hydroxylated α-Al2O3(0001) (15.3 bridging OH/nm²), C atom (in a molecule with no bond to the surface; bonded to 2 H, N and C; one of 4 alike) of intact adsorbed Hf(NEtMe)4, adsorbate coverage of 0.73 per nm²; HSE06 ΔSCF on r2SCAN+rVV10 geometries (remark: not checked against measurements); core-level C 1s binding-energy shift (relative to C bonded to 2 H, N and C in gaseous Hf(NEtMe)4) -0.73 eV